Calculations on O₇Si₂Tl₆ [P-3] with r2SCAN yield a Tl 6s orbital occupancy per atom of 1.7, a Tl 6s-band center vs. VBM (occupied states) of -3.91 eV, a Tl 6p orbital occupancy per atom of 0.7, a Tl 6p-band center vs. VBM (occupied states) of -3.14 eV, a Si 3p orbital occupancy per atom of 0.9 and a Si 3p-band center vs. VBM (occupied states) of -5.10 eV.
With r2SCAN, we obtain for NbTa₆W₅ [Immm] a Ta 5d orbital occupancy per atom of 4.0, a band center ε_5d − E_F of occupied Ta states of -2.05 eV, a Nb 4d orbital occupancy per atom of 4.3, a band center ε_4d − E_F of occupied Nb states of -1.82 eV, a W 5d orbital occupancy per atom of 5.0 and a band center ε_5d − E_F of occupied W states of -2.01 eV.
With r2SCAN, we obtain for Ca3Ag4Sn2 [C2/m] an Ag 4d orbital occupancy per atom of 9.9, a band center ε_4d − E_F of occupied Ag states of -4.86 eV, a Sn 5s orbital occupancy per atom of 1.7, a band center ε_5s − E_F of occupied Sn states of -7.27 eV, a Sn 5p orbital occupancy per atom of 3.7 and a band center ε_5p − E_F of occupied Sn states of -2.05 eV.
Calculations on Au₂Br₃ClCs₆ [C2/m] with r²SCAN+rVV10 yield a Cl 3p orbital occupancy per atom of 5.8 and a Cl 3p-band center vs. VBM (occupied states) of -1.69 eV.
With r2SCAN, we obtain for Ni₂Si₂Y₃ [Immm] an Y 4d orbital occupancy per atom of 2.0, a band center ε_4d − E_F of occupied Y states of -2.12 eV, a Ni 3d orbital occupancy per atom of 8.9, a band center ε_3d − E_F of occupied Ni states of -2.01 eV, a Si 3p orbital occupancy per atom of 3.3 and a band center ε_3p − E_F of occupied Si states of -2.47 eV.
Calculations on C16H12FeN8 [C2/c] with r²SCAN+rVV10 yield a H 1s orbital occupancy per atom of 0.6 and a H 1s-band center vs. VBM (occupied states) of -6.74 eV.
Calculations on YPt2Al [P63/mmc] with r2SCAN yield an Y 4d orbital occupancy per atom of 2.0, a band center ε_4d − E_F of occupied Y states of -2.91 eV, a Pt 5d orbital occupancy per atom of 9.0, a band center ε_5d − E_F of occupied Pt states of -3.57 eV, an Al 3p orbital occupancy per atom of 2.1 and a band center ε_3p − E_F of occupied Al states of -3.67 eV.
With r2SCAN, we obtain for GeHfLa [I4/mmm] a Ge 4s orbital occupancy per atom of 1.3, a band center ε_4s − E_F of occupied Ge states of -8.37 eV, a Ge 4p orbital occupancy per atom of 3.1 and a band center ε_4p − E_F of occupied Ge states of -2.18 eV.
Calculations on C₂Ti₃ [Fddd] with r2SCAN yield a Ti 3d orbital occupancy per atom of 2.8, a band center ε_3d − E_F of occupied Ti states of -2.42 eV, a C 2p orbital occupancy per atom of 3.4 and a band center ε_2p − E_F of occupied C states of -3.35 eV.
Calculations on BiGe₃La₂Pd₄ [P-4m2] with r2SCAN yield a Bi 6p orbital occupancy per atom of 3.2 and a band center ε_6p − E_F of occupied Bi states of -3.59 eV.
With r²SCAN+U, we obtain for Ba2SrY2Cu2PtO10 [C2/m] a Ba 5p orbital occupancy per atom of 5.9, a Ba 5p-band center vs. VBM (occupied states) of -11.44 eV, an Y 4d orbital occupancy per atom of 1.3, an Y 4d-band center vs. VBM (occupied states) of -2.84 eV, a Cu 3d orbital occupancy per atom of 9.2 and a Cu 3d-band center vs. VBM (occupied states) of -3.81 eV.
With r²SCAN+rVV10, we obtain for Br₂Cl₄LiU [C2] a U 6d orbital occupancy per atom of 2.5, a U 5f orbital occupancy per atom of 2.7, a U 5f-band center vs. VBM (occupied states) of -1.10 eV, a Br 4p orbital occupancy per atom of 5.2, a Br 4p-band center vs. VBM (occupied states) of -1.60 eV and a Cl 3p orbital occupancy per atom of 5.3.
With r2SCAN, we obtain for Na2RhF5 [Cmcm] a Rh 4d orbital occupancy per atom of 7.0, a Rh 4d-band center vs. VBM (occupied states) of -1.91 eV, a F 2p orbital occupancy per atom of 5.7 and a F 2p-band center vs. VBM (occupied states) of -4.16 eV.
With r²SCAN+U, we obtain for MoO₇Pr₃ [P2₁2₁2₁] a Pr 5d orbital occupancy per atom of 1.2, a Pr 5d-band center vs. VBM (occupied states) of -3.33 eV, a Mo 4d orbital occupancy per atom of 3.5, a Mo 4d-band center vs. VBM (occupied states) of -4.62 eV, an O 2p orbital occupancy per atom of 4.9 and an O 2p-band center vs. VBM (occupied states) of -3.02 eV.
With r2SCAN, we obtain for Ba₂In₅Sn₃ [Ibam] a Sn 5s orbital occupancy per atom of 1.4, a band center ε_5s − E_F of occupied Sn states of -7.53 eV, a Sn 5p orbital occupancy per atom of 2.9 and a band center ε_5p − E_F of occupied Sn states of -2.91 eV.
Calculations on Au₄Ba₅Pd [P4/mmm] with r2SCAN yield a Ba 5p orbital occupancy per atom of 6.0, a band center ε_5p − E_F of occupied Ba states of -14.27 eV, a Pd 4d orbital occupancy per atom of 9.7, a band center ε_4d − E_F of occupied Pd states of -2.48 eV, an Au 5d orbital occupancy per atom of 9.8 and a band center ε_5d − E_F of occupied Au states of -4.60 eV.